DFT results

According to r2SCAN, Ni11CuSn2Te2Se2 [P4mm] (remark: the magnetic order is undecided) has a net magnetization of 0.06 Bohr magnetons per atom. According to HSE06, Ba13Hg2Te13 [I4/mmm] has a computed electronic band gap of 1.66 eV. According to HSE06, UPtSn [F-43m] has a computed electronic band gap of 0.66 eV. At the r2SCAN level, the (100) SrNd2Ga2O7 surface [Cmcm] shows a γ_surf of 1.10 J m-2. At the r2SCAN+rVV10 level, Ba2AuO3 [C2/m] shows a bulk modulus of 82 GPa. According to r2SCAN+rVV10, Sr3SnS [Pnma] has an E_f of -1.40 eV atom⁻¹. According to r2SCAN, Ta2Ru3Te [I4/mmm] has a shear elastic modulus of 38 GPa and a tensile modulus of 92 GPa. According to LAK, Be11Al2Si11P24 [P1] has a volume per atom of 17.2 Å³/atom.